DFT results

HN(CH3)2 adsorbate on Mo3Si(110), Si-terminated
functional: optB88-vdW//rev-vdW-DF2
remark: the same calculation in rev-vdW-DF2 missed its lab check
ΔE_ads (negative for stable adsorption): -1.26 eV
energy of formation from CH4(g), NH3(g) and H2(g): 0.62 eV